Ti2Ru4SnGe in P4/mmm, (112) surface; r²SCAN; γ_surf: 2.27 J m-2
Os2TaSi in Fm-3m, (211) surface; r²SCAN (remark: perhaps lowered by a distortion); γ_surf: 1.40 J m-2
La2Pt in Pnma, (0 1 1) facet; r²SCAN; γ_surf: 0.87 J m-2
LaCo2Al9 in P6/mmm, (30-31) facet, treated as non-magnetic; GGA-PBEsol; γ_surf: 1.45 J m-2
CaTh2Ge2 in P4/mbm, (2 0 1) facet; r²SCAN; γ_surf: 1.15 J m-2
KTlAl2As4S10 in P1, (1 1 -1) facet; r²SCAN (remark: may be polar); γ_surf: 0.28 J m-2
Ba23Pb(BO3)8P8 in P3m1, (11-20) facet; r²SCAN; γ_surf: 1.70 J m-2
Ni4Pd2In2N in P4/mmm, (1 1 2) facet, treated as non-magnetic; r²SCAN; γ_surf: 1.37 J m-2
MgNbO3 in P-1, (1 1 2) facet; r²SCAN; γ_surf: 1.28 J m-2
Y3BO6 in Pnma, (1 1 1) facet; r²SCAN; γ_surf: 1.25 J m-2
HfGeSe3 in R-3, (01-15) facet; r2SCAN+rVV10; γ_surf: 0.40 J m-2
chalcopyrite CdSnP2, (1 0 1) facet; r²SCAN; γ_surf: 0.69 J m-2
LiCaB9 in C2/m, (001) surface; r²SCAN (remark: may be polar); γ_surf: 1.93 J m-2
WC-type MoP, (10-11) facet; r²SCAN; γ_surf: 2.11 J m-2
In7Ga24SbO48 in P1, (1 1 -1) facet; r²SCAN; γ_surf: 0.55 J m-2
Ac2SbAs in R-3m, (10-14) facet; r2SCAN+rVV10; γ_surf: 0.67 J m-2
Nb4WCN4 in Amm2, (011) surface; r²SCAN; γ_surf: 3.31 J m-2
beta-YF3, (1 1 1) facet; r²SCAN; γ_surf: 0.79 J m-2
RbZr2Ir3Pd2Al2As2 in P6_3/mmc, (0001) facet; r²SCAN; γ_surf: 0.44 J m-2
ZnIn16Al14SiP32 in P1, (101) surface; r2SCAN+rVV10; γ_surf: 1.00 J m-2
Y15Ga3TeS11 in P1, (-2 3 1) facet; r²SCAN; γ_surf: 0.73 J m-2
δ1-MoN, (0001) facet; r²SCAN; γ_surf: 1.59 J m-2
KAgY2F8 in P2_1/m, (0 0 1) facet; r²SCAN; γ_surf: 0.47 J m-2
SrPbGaTaO6 in R3, (01-15) facet; r²SCAN; γ_surf: 1.05 J m-2
Cs3RbPtTe in Pmn2_1, (1 1 0) facet; r2SCAN+rVV10; γ_surf: 0.31 J m-2
Pb2TiO4 in P4_2/mbc, (1 1 0) facet; r²SCAN; γ_surf: 0.38 J m-2
Pt3Te8 in R-3, (02-21) surface; r²SCAN (remark: perhaps lowered by a distortion); γ_surf: 0.32 J m-2
TlAlO2 in Pna2_1, (1 1 0) facet; r²SCAN; γ_surf: 0.84 J m-2
Rb2CuSbSe4 in I-4, (0 0 1) facet; r²SCAN; γ_surf: 0.28 J m-2
PtAl3 in Cmcm, (1 3 0) facet; r²SCAN; γ_surf: 1.20 J m-2
AgCu2PS4 in Pmn2_1, (2 3 0) facet; r²SCAN (remark: perhaps lowered by a distortion); γ_surf: 0.29 J m-2
HfO2 in P4_2/nmc, (2 0 1) facet; r²SCAN; γ_surf: 1.40 J m-2